First-principles data

According to DFT-r2SCAN, a freestanding sheet of cobaltous chloride (uniaxial ε = -1.5% along the shortest lattice translation) has a calculated band gap of 1.5 eV.

According to RPBE, Zr3Mo3GaSn (R3) (pressurized to 12 GPa) has a calculated band gap of 0.0 eV.

At the LAK level, ordered Ta0.5Nb0.5O2 (Pmmm) shows a calculated band gap of 0.0 eV.

At the PBE0 level, ordered CuIn0.5Ga0.5O2 (P-6m2) (-0.75% [0001] uniaxial strain) shows a calculated band gap of 2.4 eV.